First-principles data

We ran r2SCAN+D3(BJ)-ATM on ScRu2Ga2 in P4/mbm and found that its density of electronic states g(E) within roughly 0.4 eV on either side of the Fermi level is 0.369 states/eV per atom.
We ran DFT (PBEsol) on rhombohedral Ga₂Rh₃S₂ in R-3m and found that its E_f is -0.5 eV/atom.